{"formula": "S3SeZn4", "sg": "P-43m", "case": "hafnium replacing zinc, an ordered alloy", "xc": "HSE06", "distance from the Hf atom to its nearest neighbour, S (charge +2) [Å]": 2.40, "displacement of the Hf atom from the lattice site (charge +2) [Å]": 0.03, "distance from the Hf atom to its nearest neighbour, S (charge +1) [Å]": 2.46, "displacement of the Hf atom from the lattice site (charge +1) [Å]": 0.07, "distance from the Hf atom to its nearest neighbour, S (charge 0) [Å]": 2.42, "displacement of the Hf atom from the lattice site (charge 0) [Å]": 0.41}